First-principles data

r2SCAN+rVV10 run on clean (001)-oriented monoclinic HfO2 surface, O atom (bonded to O, and to O of the surface) of intact adsorbed O3, at a coverage of 0.95/nm² (remark: the surface is metastable, as it has a lower form; at best metastable, as a reacted form is lower; a bond of the surface opens) finished: interatomic distance between bonded O atoms = 1.32 Å, O–O(surface) bond distance = 1.47 Å, vertical offset Δz from the highest non-H atom of the pre-adsorption surface = 1.1 Å